Simulation summary

Ni2RuSi6 (001) surface [Immm, #71], 5.8 Å thin film by GGA-PBEsol → nearest-neighbor distance averaged over all atoms 2.301 Å, distance between the top and bottom atomic planes of the slab 3.818 Å, smallest interatomic separation 2.283 Å
CoRhFe2 (110) surface [Fm-3m, #225], 8.2 Å thin film by GGA-PBEsol → nearest-neighbor distance averaged over all atoms 2.453 Å, distance between the top and bottom atomic planes of the slab 6.255 Å, smallest interatomic separation 2.380 Å
Ni3Fe4 (110) surface [C2/m, #12], 3.9 Å thin film by GGA-PBE → nearest-neighbor distance averaged over all atoms 2.328 Å, distance between the top and bottom atomic planes of the slab 2.916 Å, smallest interatomic separation 2.295 Å
TiHfGe2Si2 (100) surface [C2, #5], 8.7 Å thin film by GGA-PBEsol → nearest-neighbor distance averaged over all atoms 2.584 Å, distance between the top and bottom atomic planes of the slab 6.661 Å, smallest interatomic separation 2.552 Å
AgCo3 (100) surface [Pmmn, #59], 4.1 Å thin film by GGA-PBEsol → nearest-neighbor distance averaged over all atoms 2.395 Å, distance between the top and bottom atomic planes of the slab 2.791 Å, smallest interatomic separation 2.316 Å
SnKAs (10-10) surface [P6_3mc, #186], 7.1 Å thin film by r²SCAN → nearest-neighbor distance averaged over all atoms 2.859 Å, distance between the top and bottom atomic planes of the slab 6.197 Å, smallest interatomic separation 2.682 Å
AlGaSb2 (010) surface [Pmc2_1, #26], 15.2 Å thin film by GGA-PBE → nearest-neighbor distance averaged over all atoms 2.673 Å, distance between the top and bottom atomic planes of the slab 13.23 Å, smallest interatomic separation 2.617 Å
Pb2SeTe [R-3m], (11-20) surface, 6.8 Å film by GGA-PBE → nearest-neighbor distance averaged over all atoms 3.081 Å, distance between the top and bottom atomic planes of the slab 4.650 Å, smallest interatomic separation 3.020 Å
rock salt VC (001) surface, 4.2 Å thin film by GGA-PBE → nearest-neighbor distance averaged over all atoms 2.001 Å, distance between the top and bottom atomic planes of the slab 2.138 Å, smallest interatomic separation 2.001 Å
TiTa2Si6 [C222], (001) surface, 6.6 Å film by GGA-PBEsol → nearest-neighbor distance averaged over all atoms 2.568 Å, distance between the top and bottom atomic planes of the slab 4.442 Å, smallest interatomic separation 2.539 Å
Bi3SbTe6 [Cm, #8], two-dimensional crystal, 2-layer stack by PBE+D3(BJ) → nearest-neighbor distance averaged over all atoms 3.057 Å, thickness d from the bottommost to the topmost atom 17.65 Å, average layer spacing d_avg 10.12 Å
TiZrSi4 (110) surface [F222, #22], 4.3 Å thin film by GGA-PBE → nearest-neighbor distance averaged over all atoms 2.476 Å, distance between the top and bottom atomic planes of the slab 3.074 Å, smallest interatomic separation 2.400 Å
TiHfN2 (100) surface [P4/nmm, #129], 4.7 Å thin film by GGA-PBE → nearest-neighbor distance averaged over all atoms 2.082 Å, distance between the top and bottom atomic planes of the slab 3.071 Å, smallest interatomic separation 1.980 Å
AlCuAg2 (100) surface [I-4m2, #119], 5.7 Å thin film by GGA-PBEsol → nearest-neighbor distance averaged over all atoms 2.700 Å, distance between the top and bottom atomic planes of the slab 3.913 Å, smallest interatomic separation 2.638 Å
Al3B2P5 (100) surface [Imm2, #44], 5.4 Å thin film by GGA-PBE → nearest-neighbor distance averaged over all atoms 2.118 Å, distance between the top and bottom atomic planes of the slab 4.366 Å, smallest interatomic separation 1.920 Å
ZrHf2S4Se2 [C2/m, #12], two-dimensional crystal, 1L by r2SCAN+D3(BJ) → nearest-neighbor distance averaged over all atoms 2.567 Å, thickness d from the bottommost to the topmost atom 3.168 Å, a-axis length 3.687 Å, lattice constant b 19.13 Å
VScC2 (11-20) surface [R-3m, #166], 4.6 Å thin film by GGA-PBE → nearest-neighbor distance averaged over all atoms 2.053 Å, distance between the top and bottom atomic planes of the slab 3.181 Å, smallest interatomic separation 1.965 Å
MnP-type PtGe (001) surface, 12.1 Å thin film by DFT-LDA → nearest-neighbor distance averaged over all atoms 2.463 Å, distance between the top and bottom atomic planes of the slab 11.20 Å, smallest interatomic separation 2.425 Å
Hg2CdSTe2 (11-20) surface [P3m1, #156], 9.1 Å thin film by GGA-PBE → nearest-neighbor distance averaged over all atoms 2.677 Å, distance between the top and bottom atomic planes of the slab 7.671 Å, smallest interatomic separation 2.523 Å
AlInGa4As6 [Cm], (010) surface, 6.1 Å film by GGA-PBEsol → nearest-neighbor distance averaged over all atoms 2.458 Å, distance between the top and bottom atomic planes of the slab 4.788 Å, smallest interatomic separation 2.433 Å
Al2InP2As (11-20) surface [P3m1, #156], 4.0 Å thin film by GGA-PBEsol → nearest-neighbor distance averaged over all atoms 2.358 Å, distance between the top and bottom atomic planes of the slab 2.938 Å, smallest interatomic separation 2.295 Å
PtSeTe (11-20) surface [P-3m1, #164], 5.9 Å thin film by GGA-PBE → nearest-neighbor distance averaged over all atoms 2.567 Å, distance between the top and bottom atomic planes of the slab 3.843 Å, smallest interatomic separation 2.444 Å
Ga2SeS [P-3m1, #164], two-dimensional crystal, 1L by PBE+D3(BJ) → nearest-neighbor distance averaged over all atoms 2.411 Å, thickness d from the bottommost to the topmost atom 4.726 Å, a-axis length 3.679 Å
wurtzite GaN (10-10) surface, 8.4 Å thin film by GGA-PBE → nearest-neighbor distance averaged over all atoms 1.895 Å, distance between the top and bottom atomic planes of the slab 6.465 Å, smallest interatomic separation 1.831 Å
InScO3 [C2/m], (100) surface, 17.5 Å film by GGA-PBE → nearest-neighbor distance averaged over all atoms 2.070 Å, distance between the top and bottom atomic planes of the slab 15.94 Å, smallest interatomic separation 1.999 Å
Ta2V [I4/mmm], (110) surface, 11.2 Å film by GGA-PBEsol → nearest-neighbor distance averaged over all atoms 2.625 Å, distance between the top and bottom atomic planes of the slab 8.791 Å, smallest interatomic separation 2.596 Å
Sc3Y2N5 (010) surface [Immm, #71], 4.7 Å thin film by GGA-PBE → nearest-neighbor distance averaged over all atoms 2.177 Å, distance between the top and bottom atomic planes of the slab 2.791 Å, smallest interatomic separation 2.114 Å
InAlSb2 [Cm], (010) surface, 5.7 Å film by GGA-PBE → nearest-neighbor distance averaged over all atoms 2.909 Å, distance between the top and bottom atomic planes of the slab 3.542 Å, smallest interatomic separation 2.796 Å
Ga5P3As2 (11-20) surface [R3m, #160], 4.0 Å thin film by GGA-PBE → nearest-neighbor distance averaged over all atoms 2.340 Å, distance between the top and bottom atomic planes of the slab 2.631 Å, smallest interatomic separation 2.308 Å
PtNiSi2 [Pmc21], (010) surface, 17.3 Å film by GGA-PBEsol → nearest-neighbor distance averaged over all atoms 2.317 Å, distance between the top and bottom atomic planes of the slab 16.04 Å, smallest interatomic separation 2.263 Å
NbW4 [Fmmm], (010) surface, 4.5 Å film by GGA-PBEsol → nearest-neighbor distance averaged over all atoms 2.595 Å, distance between the top and bottom atomic planes of the slab 2.339 Å, smallest interatomic separation 2.554 Å
AgPd2Ti (100) surface [Pmmn, #59], 6.9 Å thin film by GGA-PBE → nearest-neighbor distance averaged over all atoms 2.686 Å, distance between the top and bottom atomic planes of the slab 5.059 Å, smallest interatomic separation 2.605 Å